First-principles data

| formula | method | total energy with respect to the face-centered cubic phase [meV/atom] |
|---|---|---|
| body-centered cubic niobium | EAM (force field) | -187.0 |